DFT results

| Compound | System | Theory | Kinetic energy of the GeH along the normal (at 144.74 fs) [eV] | Kinetic energy of the GeH along the normal (at 182.16 fs) [eV] |
|---|---|---|---|---|
| Si0.5Ge0.5(100), with OH on each dimer's Si and H on its Ge, on alternate sides of the row | recoil ejection of GeH from the surface, kick along the outward normal to the group GeH as a whole, which has 1 Ge-Ge and 2 Ge-Si bonds to the surface and whose Ge lies 2.12 Å below the highest atom, 1.22 nm² cell at 0 K, one trajectory after a recoil of 8.166 eV | r2SCAN molecular dynamics | 0.77 | 0.62 |